PBE+D3(BJ) predicts that TiSn3S7Se [P3m1, No. 156] (-1.6% uniaxial deformation along [1-100]) has an energy relative to the unstrained cell of 2.002 meV/atom and a uniaxial stress, positive in tension of -1.756 GPa.
LDA predicts that CoCuTe4 [P2_1/c, No. 14] has a computed band gap of 0.00 eV.